Computed values

Crystal & System & Method & Remark & ε(+2/+1) − E$_{VBM}$, Si [eV] \\
\hline
N on Si's site with added H near the interface of nitrided SiO2 on Si(001) & d$_{int}$ = 2.6 Å (in Si, from interface #1) & TASK & one site in one model; one charge is only metastable; the passivant doesn't stay bonded at the defect; includes a wider rearrangement of the stack; the same calculation in HSE06 missed its lab check & -0.30 \\